DFT results

At the r2SCAN+rVV10 shifted to the HSE06 gap level, triclinic C₁₅H₁₇N₃O₃S [#2] shows a calculated E_onset − Eg of 0.13 eV, a direct absorption edge (α = 10 μm⁻¹) of 2.88 eV, an α_direct at λ = 589 nm of 0.00 per μm and a maximum theoretical PV efficiency for a 0.5-micrometer-thick absorber (direct absorption only) of 5.8 %.